{"formula": "Li₂K₂AsBr", "sg": "R3m", "case": "at 1 gigapascals", "xc": "PBEsol", "volume [Å³/atom]": 31}
{"formula": "In₂AsBi", "sg": "P4̄m2", "xc": "LDA", "volume [Å³/atom]": 25}
{"formula": "InAl₃P₄", "sg": "P4̄3m", "case": "+0.5% strain applied along the [001] axis", "xc": "GFN1-xTB (tight binding)", "volume [Å³/atom]": 23}
{"formula": "Al₂CS", "sg": "P3m1", "xc": "PBE", "volume [Å³/atom]": 16}
{"formula": "Ge2HfN4", "sg": "Pm", "xc": "PBE", "volume [Å³/atom]": 14}
{"formula": "Mn₃CrO₈", "sg": "C2/m", "case": "+1.6% strain applied along the [001] axis", "xc": "PBE", "volume [Å³/atom]": 9}
{"formula": "AlIn₂Sb₃", "sg": "I4̄m2", "xc": "r2SCAN", "volume [Å³/atom]": 33}
{"formula": "Mg2PdZn", "sg": "P4/mmm", "case": "-2% uniaxial strain along [110]", "xc": "LDA", "volume [Å³/atom]": 16}